We ran HISS on Ba3LaTi4O12 (P4/mmm) and found that its D(E) averaged from about 0.4 eV below to about 0.4 eV above EF is 0.170 states/eV per atom. We ran HSE12s on FeCo3Ga2 (P4/mmm) and found that its maximum spin magnetic moment on a single atom is 3.436 μ_B. We ran rev-vdW-DF2 on a substitutional Re impurity at the Ca site (Re(Ca)) in CaO (1 of 16 replaced) and found that its total spin magnetic moment of the cell is 1 μ_B and its maximum spin magnetic moment on a single atom is 0.835 μ_B. We ran SevenNet-l3i5 (machine-learned potential) on a (001) slab of RhNi5Cu6 (P2/m) (t_film = 12.3 Å) and found that its surface energy σ is 1.6 J/m^2. When the (110) surface of Ta5WRu4 (P4/mmm) (4.5 Å film) is calculated with DFT-r2SCAN, the D(E) averaged from about 0.2 eV below to about 0.2 eV above EF is 0.844 states/eV per atom. When a substitutional B impurity at the C site (B(C)) in CaFeCoC2 (I-4m2) (B doping level: 25%) is calculated with DFT-r2SCAN, the D(E) averaged from about 0.4 eV below to about 0.4 eV above EF is 0.370 states/eV per atom. When Sb substituting for Si in ZrSiO4 (I41/amd) (1 in 6) is calculated with DFT-PBEsol (remark: doubtful), the total spin magnetic moment of the cell is 0.375 μ_B and the maximum spin magnetic moment on a single atom is 0.050 μ_B. We ran DFT-r2SCAN on a (010) slab of Sr2AgZn (Amm2) (t_film = 4.5 Å) and found that its average nearest-neighbor distance is 2.936 Å, its slab thickness d between the centres of the outermost atoms is 2.944 Å and its minimum interatomic distance is 2.636 Å. When a substitutional Zr impurity at the Ca site (Zr(Ca)) in Ca2Rh4NiB4 (Fmmm) (1 of 8 replaced) is calculated with DFT-r2SCAN, the D(E) averaged from about 0.4 eV below to about 0.4 eV above EF is 0.231 states/eV per atom. When a (110) slab of AuSnInSe3 (Cmcm) (t_film = 11.5 Å) is calculated with DFT (LDA), the conduction band minimum below the vacuum level is 4.9 eV. We ran r2SCAN+rVV10 on the (010) surface of Co6GaAl5 (Cmmm) (6.0 Å film) and found that its D(E) averaged from about 0.2 eV below to about 0.2 eV above EF is 0.773 states/eV per atom. When BaSbAsO6 (P312) is calculated with DFT-HSE06, the formation energy per atom is -1.9 eV per atom. When a (001) slab of Sc2SbS (Pnma) (t_film = 13.1 Å) is calculated with DFT-r2SCAN, the computed energy gap is 0.0 eV. We ran mBEEF on W4ReS9Te (Cm) and found that its D(E) averaged from about 0.4 eV below to about 0.4 eV above EF is 0.280 states/eV per atom, its degree of spin polarisation around EF is 14.52 % and its maximum spin magnetic moment on a single atom is 0.622 μ_B. We ran PET-OMat-S (machine-learned potential) on Nb2Cr3Si (P63/mmc) and found that its formation energy per atom is -0.3 eV per atom. When a (100) slab of ZrTiAs2Te2 (Imm2) (t_film = 5.4 Å) is calculated with DFT-PBEsol, the D(E) averaged from about 0.2 eV below to about 0.2 eV above EF is 0.622 states/eV per atom. When a neutral In-site vacancy (V(In)) (site 1 of 4) in BaMg4In8 (C2/m) (26-atom supercell) is calculated with DFT-r2SCAN, the avg. 1NN radial relaxation around the defect (+ outward, − inward) is -0.045 Å and the displacement d_max of the most displaced host atom is 0.186 Å. When FeCo4Ni4 (I4/mmm) is calculated with DFT-PBEsol, the D(E) averaged from about 0.2 eV below to about 0.2 eV above EF is 1.021 states/eV per atom, the degree of spin polarisation around EF is -67.28 %, the shear modulus (VRH average) is 110.1 GPa, the modulus of elasticity (Hill average) is 284.9 GPa, the elastic modulus C11 is 412.8 GPa and the elastic modulus C12 is 90.56 GPa. When a (110) slab of PtPd4 (I4/m) (t_film = 13.0 Å) is calculated with DFT-HSE06, the computed energy gap is 0.0 eV. When a (11-20) slab of ordered Hg0.5Zn0.5S (R3m) (t_film = 7.9 Å) is calculated with DFT-PBEsol, the computed smallest direct gap is 1.403 eV. When Ti4GaAlN2 (P-6m2) is calculated with BEEF-vdW (remark: doubtful: it includes the strain energy of another functional's geometry), the formation energy per atom is -1.1 eV per atom. When InB2P2As (P3m1) is calculated with PET-OMAD-S (machine-learned potential), the lowest zone-center optical phonon frequency (negative if imaginary) is 60.59 cm-1. We ran DFT-HSE06 on Hf2Zr3Ti5Zn10 (I4mm) and found that its D(E) averaged from about 0.4 eV below to about 0.4 eV above EF is 0.366 states/eV per atom. We ran r2SCAN+rVV10 on CSi3 (Cmme) and found that its D(E) averaged from about 0.4 eV below to about 0.4 eV above EF is 0.130 states/eV per atom. When the (11-20) surface of Ni5Cu (P-6m2) (4.9 Å film) is calculated with DFT-HSE06 (remark: doubtful: it includes the strain energy of another functional's geometry), the surface energy σ is 1.7 J/m^2. We ran DFT-PBEsol on LaYAgAl (F-43m) and found that its D(E) averaged from about 0.4 eV below to about 0.4 eV above EF is 0.929 states/eV per atom. We ran DFT-PBEsol on a (111) slab of YbSn3 (Pm-3m) (t_film = 8.0 Å) and found that its surface energy σ is 0.6 J/m^2. We ran WC on Ge2Si (C2) and found that its computed smallest direct gap is 0.732 eV. We ran DFT-PBEsol on a (101) slab of NbSn2 (I4/mcm) (t_film = 6.5 Å) (remark: doubtful: the cells may differ in a second way, such as a distortion that only some of them made, so their differences needn't come from the stated change) and found that its surface energy σ is 1.2 J/m^2. We ran DFT-r2SCAN on CsKNiCl5 (Imm2) (remark: doubtful: the cell and its end members may not have kept one structure) and found that its enthalpy of mixing ΔH_mix from the I4mm end members K2NiCl5 and Cs2NiCl5 is 11.61 meV atom⁻¹. We ran DFT-PBEsol on a neutral Ca-site vacancy (V(Ca)) in CaSnO3 (P21/c) (pure-element reservoirs, 40-atom supercell) and found that its ΔEf is 9.4 eV. We ran HSEsol on a (10-10) slab of BaCu2Al (P63/mmc) (t_film = 7.4 Å) (remark: doubtful: it includes the strain energy of another functional's geometry) and found that its surface energy σ is 1.1 J/m^2.